Crystal & Space group & System & Functional & E$_{ads}$ (CO, metal/metalloid ion site) [eV] \\
\hline
LaFeTeO$_{6}$ & P$\bar{3}$1c, no. 163 & (10$\bar{1}$2) facet & r2SCAN+U & -0.37 \\